Simulation summary

With DFT-HSE06, we obtain for Cr replacing In in bixbyite In₂O₃ (charge +1, spin 1, on the In site with 6 O at a mean 2.19 Å, about C2 symmetry, nucleus: In with 6 O at 2.11 to 2.26 Å, 3.83 Å from the atom with the most spin, mean of 2 alike) (remark: the isotropic part lacks core polarization) a ¹¹⁵In HFC tensor principal value closest to zero of 13.7 MHz, a ¹¹⁵In A-tensor principal component (middle in magnitude) of 14.9 MHz and a ¹¹⁵In hyperfine A-tensor eigenvalue with the largest absolute value of 15.6 MHz.